Calculations on a surface Ta atom (bonded to H and 5 N; 0.6 Å below the adsorbate-free surface's top heavy atom; one of 3 alike) beside intact adsorbed Si2H6 on clean, distorted cubic TaN(100) surface (0.65 nm⁻² coverage) with PBEsol ΔSCF on r2SCAN+rVV10 geometries (remark: its lab check passed, but had no case like this; the thin slab distorts; the surface is metastable, as it has a lower form; the slab is probably too thin, so it may be 0.4 eV off; at best metastable, as a reacted form is lower) yield a Ta 4f7/2 binding energy shift relative to the substrate peak of -0.29 eV.